{"formula": "HgMg₂Se₅Zn₂", "sg": "I4̄m2", "case": "temperature: 300, mass of: Hg, mass: 112.4", "xc": "Boltzmann equation in r2SCAN, with Hg's mass set to 112.4", "coherence fraction κ_C/(κ_P + κ_C) at 300 K from r2SCAN BTE calculations with one element's mass modified [%]": 5.00, "four-phonon scattering fraction for heat-carrying modes at 300 K from the Boltzmann transport equation with r2SCAN and an altered atomic mass for one element [%]": 29.0, "Λ_50 at 300 K (phonon BTE, r2SCAN, mass of one element changed) [nm]": 14.8, "r2SCAN phonon thermal conductivity in the a direction at 300 K from Boltzmann transport theory with one element's mass artificially altered [W/m·K]": 3.39, "b-axis lattice thermal conductivity at 300 K (BTE, r2SCAN) with the atomic mass of one element changed [W/m·K]": 3.39, "lattice thermal conductivity along the c axis at 300 K (BTE, r2SCAN, one element's mass modified) [W/m·K]": 1.20}